First-principles data

Crystal & Symmetry & Theory & Result \\
\hline
P$_{4}$S$_{3}$ (phosphorus sesquisulfide) & #62 & r²SCAN+rVV10 & mean Bader basin volume (P) 22.2 Å³; mean Bader basin volume (S) 27.2 Å³ \\
C$_{7}$H$_{4}$OBr$_{2}$ & #11 & r²SCAN+rVV10 & mean Bader basin volume (C) 10.0 Å³; mean Bader basin volume (H) 5.8 Å³; mean Bader basin volume (O) 16.0 Å³; mean Bader basin volume (Br) 32.9 Å³ \\
Ca$_{3}$Pd$_{9}$B$_{2}$As & #164 & DFT (r2SCAN) & mean Bader basin volume (Ca) 13.3 Å³; mean Bader basin volume (Pd) 20.4 Å³; mean Bader basin volume (B) 6.4 Å³; mean Bader basin volume (As) 20.1 Å³ \\
RbTl$_{2}$ZnCl$_{5}$ & #140 & r²SCAN+rVV10 & mean Bader basin volume (Rb) 27.3 Å³; mean Bader basin volume (Tl) 28.9 Å³; mean Bader basin volume (Zn) 12.1 Å³; mean Bader basin volume (Cl) 30.4 Å³ \\
Zr$_{6}$AuAl & #123 & DFT (r2SCAN) & mean Bader basin volume (Zr) 18.9 Å³; mean Bader basin volume (Au) 29.6 Å³; mean Bader basin volume (Al) 24.2 Å³ \\
AgGe$_{3}$Te$_{4}$ & #6 & r²SCAN+rVV10 & mean Bader basin volume (Ag) 20.4 Å³; mean Bader basin volume (Ge) 19.8 Å³; mean Bader basin volume (Te) 31.5 Å³ \\
Y4GeTe2Se & P2/m & r²SCAN+rVV10 & mean Bader basin volume (Y) 16.6 Å³; mean Bader basin volume (Ge) 35.0 Å³; mean Bader basin volume (Te) 40.1 Å³; mean Bader basin volume (Se) 32.6 Å³ \\
La$_{2}$Ni$_{5}$Si$_{3}$ & #72 & DFT (r2SCAN) & mean Bader basin volume (La) 19.7 Å³; mean Bader basin volume (Ni) 14.8 Å³; mean Bader basin volume (Si) 15.4 Å³ \\